Simulation summary

Within PBE, Ba₂TiMnSb₄ [I4̄m2, tetragonal] (remark: doubtful) is found to have a ΔEf of -0.6 eV/atom.
theta-Al₂O₃ was studied in PBE+D3(BJ) (remark: doubtful: it includes the strain energy of another functional's geometry), where its ΔEf equals -3.0 eV/atom. In the lab, Al2O3 (α, R-3c) shows a formation enthalpy of -1677 kJ/mol, or -3.476 eV/atom.
A free-standing 2D crystal of NbWS₃Se [C2/m, monoclinic] (number of layers: 1) was studied in vdW-DF-C09 (remark: doubtful: it includes the strain energy of another functional's geometry), where its ΔEf equals -1.0 eV/atom.
Ti₅VN₆ [C2/m, monoclinic] was studied in PET-OMat-S (machine-learned potential), where its ΔEf equals -1.7 eV/atom.
Within LDA, WVO₄ [Cmmm, orthorhombic] is found to have a ΔEf of -2.6 eV/atom.
Within PBE, Ag₃In [C2/m, monoclinic] is found to have a ΔEf of 0.0 eV/atom.
A free-standing 2D crystal of Ga₂TeSe [R3m, rhombohedral] (number of layers: 1) was studied in r²SCAN+D3(BJ)-ATM, where its ΔEf equals -0.5 eV/atom.
Within WC, AlGaHfMoO8 [Cm] (remark: doubtful: it includes the strain energy of another functional's geometry) is found to have a ΔEf of -2.5 eV/atom.
Within PET-MAD-S 1.6 (machine-learned potential), HfMgB₄ [Immm, orthorhombic] is found to have a ΔEf of -0.6 eV/atom.
Within BLYP, LiBC5 [Amm2] (remark: doubtful: it includes the strain energy of another functional's geometry) is found to have a ΔEf of -0.4 eV/atom.
BaCu [P6₃/mmc, hexagonal] was studied in r2SCAN, where its ΔEf equals 0.0 eV/atom.
Within MS2, NbMo2 [P-3m1] (remark: doubtful: it includes the strain energy of another functional's geometry) is found to have a ΔEf of 0.3 eV/atom.
Within PBEsol, SnSi₇ [P4̄3m, cubic] is found to have a ΔEf of 0.1 eV/atom.
Within SevenNet-0 (machine-learned potential), Ca₃MgOF₆ [Pmn2₁, orthorhombic] is found to have a ΔEf of -3.6 eV/atom.
Within PBE, LuNbO4 [P2/c] is found to have a ΔEf of -3.2 eV/atom.
LaYTe₆ [Amm2, orthorhombic] was studied in LDA (remark: doubtful: it includes the strain energy of another functional's geometry), where its ΔEf equals -1.0 eV/atom.